Simulation summary

Formula; Space group; Functional; Remark; Result
Ca2NbMoO6; P21/c; DFT-HSE06; -; theoretical smallest valence-to-conduction band separation at the same k-point 2.11 eV
Na2ScOsO6; C2/m; DFT-HSE06; -; theoretical smallest valence-to-conduction band separation at the same k-point 0.92 eV
Cs3Pr2SmTe6; C2/m; r²SCAN+rVV10; 4f levels left out; "theoretical smallest valence-to-conduction band separation at the same k-point 2.00 eV; theoretical Eg (with SOC) 1.22 eV; theoretical smallest direct gap including spin–orbit coupling (SOC) 1.88 eV"
Sn3Te2I2; C2/m; DFT-HSE06; -; "theoretical smallest valence-to-conduction band separation at the same k-point 0.96 eV; theoretical Eg (with SOC) 0.79 eV; theoretical smallest direct gap including spin–orbit coupling (SOC) 0.79 eV"